Computed values

## amorphous Al2O3 with 7.2 F per nm², ligand transfer F* + Zn(C2H5)2 → C2H5* + ZnF(C2H5), which hands C2H5 to a top Al atom (originally bonded to 2 O and 2 F), 1.11 nm² cell
rev-vdW-DF2//r²SCAN+rVV10 results
remark: r2SCAN+rVV10 missed its lab check on barriers; a more strongly bound state lies off this path; one patch of a glass that a learned potential made; the surface is metastable, as it has a lower form
overall barrier height with desorption, max(Ej − Ei) for state j after state i: 1.18 eV

## α-cristobalite SiO2(101) with 4.9 single silanols per nm², C atom (in C6H18Cl2GeSbSi2; bonded to 3 H and Si; one of 6 alike) of the adsorbed product of the step O-GeCl3* + Sb(SiMe3)3 → O-GeCl2(Sb(SiMe3)2)* + SiMe3Cl (earlier: GeCl4 binds at O-H and loses Cl as HCl), coverage 0.61 per nm²
PBEsol ΔSCF on r²SCAN+rVV10 geometries results
remark: its lab check passed, but had no case like this; the product may have lower forms; less sure, as electrons probably drifted into a level that the hole pulls down
C 1s core ionization energy (relative to the vacuum level of the surface with no adsorbate, calibrated using one experimental peak): 289.74 eV

## polar orthorhombic (Pca21) Hf0.5Zr0.5O2 with N on 3.12% of the anion sites and compensating vacancies on 1.56% of the O sites, clamped to the polar phase's (111) plane at -2% biaxial strain, in its own lowest orientation, one quasi-random Hf16Zr16O61N2 cell
r²SCAN+rVV10 results
effective coordination of Hf atoms: 6.7
mean bond distance of Hf to its bonded neighbours: 2.120 angstrom
effective coordination of Zr atoms: 6.7
mean bond distance of Zr to its bonded neighbours: 2.131 angstrom
effective coordination of O atoms: 3.4
mean bond distance of O to its bonded neighbours: 2.125 angstrom

## fluorinated wurtzite ZnO(10-10) slab, 11.9 F per nm², Zr atom (in Cl3Zr; bonded to 3 Cl, and to 2 F and O of the surface) of reacted ZrCl4 (split into Cl3F2Zr (with F2 from the slab, on O and Zn) and Cl (on Zn)), areal coverage of 0.75 per square nanometer
r²SCAN+rVV10 results
remark: the surface is metastable, as it has a lower form; other products may be lower
shortest Zr–Cl bond length: 2.34 angstrom
maximum bond distance r_max(Zr–Cl): 2.71 angstrom
shortest adsorbate–surface Zr–F distance: 1.93 angstrom
d_max(Zr–F_surf): 2.03 angstrom
d(Zr–O_surf): 2.14 angstrom
z − z(top heavy atom of the adsorbate-free surface): 0.3 angstrom

## SiH3SiH2 on the CH3-modified TaSi2(10-12) slab (silicon termination, initial CH3 surface density 7.9 per nm²), periodic surface cell of 1.53 square nanometres
rev-vdW-DF2 results
remark: the surface itself rearranges; the layer rearranges into a higher form than its reference, and a lower one may exist; an adsorbed state may be short-lived; the layer has a lower arrangement that the search missed
shortest interfacial Si–Ta bond, adsorbate Si to surface Ta: 2.54 angstrom
shortest bond from adsorbate Si to surface Si: 2.83 angstrom
shortest interfacial H–Ta bond, adsorbate H to surface Ta: 1.91 angstrom
max. Si-H bond length (adsorbate): 1.70 angstrom
intra-adsorbate Si–Si bond length: 2.38 angstrom

## Ge, Ga_Ge-V_Ge, at the measured lattice, charge -2, spin 1/2, about Cs symmetry, nucleus: Ge with 3 Ge at 2.49 to 2.52 Å, with the most spin, mean of 2 alike
DD-PBE0 on HSE06 geometries results
remark: probably depends on the cell's size; sensitive to the k-mesh; the isotropic part lacks core polarization
a_iso(⁷³Ge): -126 MHz
anisotropic ⁷³Ge hyperfine coupling constant b (A∥ = a + 2b): -5.43 MHz

## Si–H bond scission by F⁻(aq) in the silicon model cluster SiH(SiH3)2–H, plus 6 explicit H2O, etchant conc. 1 M, proceeding associatively
PBE0-D3(BJ)/SMD//B3LYP-D4 results
remark: this method missed its lab check
Gibbs free energy of the reactant complex relative to the separated reactants at 25 °C: 22.9 kJ/mol
Gibbs free energy of the first transition state (Si-F bond formation) relative to the separated reactants at 25 °C: 59.8 kJ/mol
relative Gibbs energy of the intermediate adduct (25 °C, separated reactants taken as zero): 54.9 kJ/mol
relative Gibbs energy of TS2 (Si-H cleavage and H transfer, 25 °C, separated reactants = 0): 104.6 kJ/mol
G_rel of the product complex (25 °C, reference: infinitely separated reactants): 3.2 kJ/mol

## C (Fd-3m), Se_C, charge -1, spin 1/2, about Cs symmetry, nucleus: C with 4 C at 1.52 to 1.56 Å, 2.54 Å from the atom with the most spin
r²SCAN on HSE06 geometries results
remark: this charge is never the stable one; probably depends on the cell's size
atomic spin population (Voronoi partitioning): 0.012 electrons